Calculated properties

monoclinic Sr2UCu2S5 (strontium uranium copper sulfide) [C2/m, #12] / PBEsol / lattice constant a: 12.88 Å / lattice constant b: 3.903 Å / lattice constant c: 9.166 Å / density: 5.636 g/cm³ / mean distance to the nearest neighbour: 2.454 Å / β of the conventional cell: 116.4 °
tetragonal LaTa2Ir2 intermetallic [I4/mmm, #139], Co at the Ir position, 1/10 substitution / r²SCAN / lattice constant a: 4.445 Å / lattice constant c: 10.63 Å / mean distance from the doped site to its 5 nearest neighbours: 2.527 Å / change in volume per atom: -1.188 %